With r2SCAN (CP2K, on a learned potential's structure), we obtain for a (10-11) grain boundary in Ru with O in hole 1 a specific grain boundary resistance of 0.8332 fΩ m².
With PET-MAD (a learned potential), we obtain for O hopping along O-Si⁴⁺-O at a Si(001)/SiO2 interface, model A (around 20: Si-O-Si 144° and 132°) at +8.0% strain with charge +1 an energy change ΔE of the diffusion jump of -0.0118 eV and a migration energy of 0.984 eV.
Calculations on oxygen on a monolayer of Ni on Cu on Ni(111) at +7% strain with r2SCAN (VASP) yield an adsorption energy E_ads of O at 1/4 monolayer of -3.17 eV, an E_ads(O) from 1/4 to 1/2 ML of -2.41 eV, a work function change at 1/4 ML of 0.59 eV and a frequency of the oxygen vibration normal to the surface at 1/4 ML coverage of 444 1/cm.
Calculations on the Ga-doped a-Ti0.33(Si,Ge)0.67/Si0.5Ge0.5 contact (sample 4, dopant on Ge site 3 in plane 5, with 1 Ge and 3 Si neighbors) with DFT (r2SCAN) yield a dopant-induced volume change ΔV of 0.202 Å^3, a residual energy E_res after removing the dopant of 0.00051 eV and an absolute residual volume change after dopant removal of 0.18 Å^3.
Calculations on nitrogen diffusion via the Si⁰–Si²⁺–O pathway at the +0.4% strained SiO2/Si(001) interface (model B, entry 30, d(Si–Si) = 2.37 Å, ∠Si–O–Si = 143°) with PET-MAD (a learned potential) yield an energy change ΔE of the diffusion jump of 3.81 eV and a migration energy of 4.56 eV.
With PET-MAD (a learned potential), we obtain for the phosphorus jump along the O–Ge–O linkage, where germanium substitutes for Si⁴⁺, around site 28 (Si–O–Si bond angles 148° and 148°) in Si(001)–SiO2 interface model A strained by +4.0% an energy change ΔE of the diffusion jump of 0.119 eV and a migration energy of 1.21 eV.
With HSE06 with spin–orbit coupling, we obtain for sample 17 of the contact of amorphous Ti0.50Si0.50 on silicon with Si replaced by Sb at plane 3, site 1 (4 Si neighbours) an energy of segregation from the bulk of -0.453 eV and an electron injection barrier shift of -0.428 eV.
Calculations on Si hopping along Si²⁺-O-Si⁴⁺ at a Si(001)/SiO2 interface, model B (across 20: Si-O-Si 149°) at +1.4% strain with PET-MAD (a learned potential) yield an energy change ΔE of the diffusion jump of 0.925 eV and a migration energy of 1.08 eV.
Calculations on a Σ5(210) Cu GB with C_i at site 1 with r2SCAN (VASP, on a learned potential's structure, coarse mesh) yield an energy of segregation per defect of -0.926 eV and an EGB of -0.0224 J/m².
Calculations on Ga for Si in plane 5 (site 1, with 4 Si as neighbours) at a contact of amorphous Ti0.50Si0.50 on Si, sample 7 with DFT (r2SCAN) yield a dopant-induced volume change ΔV of 0.769 Å^3, a residual energy E_res after removing the dopant of 0.00034 eV and an absolute residual volume change after dopant removal of 0.070 Å^3.
Calculations on As for Ge in the film (site 11, with 5 Ti, 2 Ge and 1 Si as neighbours) at a contact of amorphous Ti0.50(Si,Ge)0.50 on Si0.5Ge0.5, sample 11 with a tunnelling model on r2SCAN (VASP, relaxed) yield a log10 of the specific contact resistivity in Ω·cm² of -8.66.
Calculations on Si hopping along C(for Si³⁺)-O-Si⁴⁺ at a Si(001)/SiO2 interface, model B (across 1: Si-O-Si 123°) with HSE06 (CP2K, on relaxed structures, test path: True) yield an energy change ΔE of the diffusion jump of 2.04 eV and a migration energy of 3.25 eV.
With DFT (r2SCAN), we obtain for a Σ3(112) grain boundary in Cu with O in hole 1 and O in hole 2 and O for its tight atom an energy of segregation per defect of -1.11 eV and an excess volume per unit area of 1.81 Å.
Calculations on a Σ17(410) grain boundary in Cu with substitutional S at the tight site with LDA (CP2K, unrelaxed, minimal basis) yield a specific grain boundary resistance of 0.6187 fΩ m².
With r2SCAN (our DFT code, on a learned potential's structure), we obtain for a Σ3 (111) twin boundary in copper a specific grain boundary resistance of 0.02792 fΩ m².
Calculations on Sn migrating via a 125° Si⁴⁺-O-Si⁴⁺ linkage (across linkage 5) in model A of the amorphous SiO2 network with PET-MAD (a learned potential) yield an energy change ΔE of the diffusion jump of 0.224 eV and a migration energy of 0.595 eV.
Calculations on O hopping along Si⁰-Ge(for Si¹⁺)-SiH2(for O) at a Si(111)/SiO2 interface, model E (entry 20: Si-Si 2.30 Å, Si-O-Si 127°) with PET-MAD (a learned potential) yield an energy change ΔE of the diffusion jump of 0.910 eV and a migration energy of 1.28 eV.
With r2SCAN (our DFT code), we obtain for chemisorbed O on 1 ML of Pd on Os-covered Ru(0001) an adsorption energy E_ads of O at 1/4 monolayer of -0.975 eV, an E_ads(O) from 1/4 to 1/2 ML of -0.0468 eV, a differential O adsorption energy from 1/2 to 1 ML of 1.15 eV, a work function change at 1/4 ML of 1.13 eV and a frequency of the oxygen vibration normal to the surface at 1/4 ML coverage of 449 1/cm.
With BEEF-vdW (VASP), we obtain for oxygen on Cu_ML/Ru(0001) an adsorption energy E_ads of O at 1/4 monolayer of -1.66 eV, an E_ads(O) from 1/4 to 1/2 ML of -0.567 eV, a work function change at 1/4 ML of 1.08 eV and a frequency of the oxygen vibration normal to the surface at 1/4 ML coverage of 409 1/cm.
With PET-MAD (a learned potential, repeats: 2x2x1), we obtain for S hopping along Si²⁺-O-Ge(for Si⁴⁺) at a Si(001)/SiO2 interface, model A (across 15: Si-O-Si 142°) a formation energy (reference: atom in c-Si) of 1.64 eV and an energy change ΔE of the diffusion jump of -0.179 eV.
Calculations on As for Si in plane 4 (site 1, with 4 Si as neighbours) at a contact of amorphous Co0.50Si0.50 on Si, sample 1 with HSE06 with spin–orbit coupling yield an energy of segregation from the bulk of -0.841 eV and an electron injection barrier shift of -0.654 eV.
With PET-MAD (a learned potential), we obtain for the vacancy-containing Mo Σ7(123) boundary (compressed-site atom removed, cell repeated 2 times) an energy of segregation per defect of -1.12 eV, an EGB of 2.39 J/m² and an excess volume per unit area of 0.292 Å.
Calculations on the Co Σ11(113) GB with B and H co-segregated to interstitial sites 1 and 2 respectively with PET-OMATPES (a learned potential) yield an energy of segregation per defect of -0.992 eV, an EGB of -2.53 J/m² and an excess volume per unit area of 0.403 Å.
Calculations on adsorbed oxygen on a single-layer Ta skin on Os(0001) (slab strained by +2%) with PET-MAD (a learned potential) yield an adsorption energy E_ads of O at 1/4 monolayer of -6.59 eV, an E_ads(O) from 1/4 to 1/2 ML of -5.75 eV, a differential O adsorption energy from 1/2 to 1 ML of -4.94 eV and a frequency of the oxygen vibration normal to the surface at 1/4 ML coverage of 572 1/cm.
Calculations on interstitial In in the amorphous film of an a-Ti0.50Si0.50/Si contact (site 1, 3 Ti and 7 Si neighbors, sample 7) with r2SCAN (VASP, relaxed, spin orbit: False) yield an energy of segregation from the bulk of -1.41 eV, an electron injection barrier shift of 0.0517 eV and a dopant-induced volume change ΔV of 9.38 Å^3.
With r2SCAN (our DFT code, on a learned potential's structure, mesh ang: 32), we obtain for the Ru (10-13) GB decorated with S on the contracted substitutional site an energy of segregation per defect of -0.937 eV and an EGB of 0.156 J/m².
Calculations on a Ru (10-13) grain boundary with interstitial C at site 1 and substitutional S at the loose site with DFT (r2SCAN) yield an energy of segregation per defect of -1.19 eV, an EGB of -0.917 J/m², an excess volume per unit area of 1.10 Å and a specific grain boundary resistance of 0.7523 fΩ m².
Calculations on the Be jump along the O-Si⁴⁺-O unit at site 6, with Si-O-Si bond angles of 128° and 131°, in SiO2/Si(001) interface model B at an applied strain of -1.5% with PET-MAD (a learned potential) yield an energy change ΔE of the diffusion jump of 1.71 eV and a migration energy of 2.80 eV.
With a tunnelling model on r2SCAN (VASP, unrelaxed), we obtain for wide sample 3 of the Si0.5Ge0.5/amorphous Ti0.50(Si,Ge)0.50 interface with P in place of Si at site 3 of layer 5 (surrounded by 1 Ge and 3 Si) a log10 of the specific contact resistivity in Ω·cm² of -9.34.
With r2SCAN (VASP, relaxed), we obtain for the S jump across Si(II)-O-Si(IV) bridge no. 29 (bond angle 171°) in model A of the SiO2/Si(001) interface an energy change ΔE of the diffusion jump of 0.338 eV and a migration energy of 0.698 eV.
With kinetic Monte Carlo on BEEF-vdW (VASP), we obtain for oxygen on the (111) face of platinum after a 100-langmuir dose of O2 at 300 K an atomic oxygen coverage Θ of 0.02 ML.
Calculations on B migration along the Si⁰–Si²⁺–O path at a rough Si(001)/SiO2 interface (entry 3, Si–Si bond length 2.34 Å, Si–O–Si bond angle 128°) with PET-MAD (a learned potential) yield an energy change ΔE of the diffusion jump of -1.70 eV and a migration energy of 0 eV.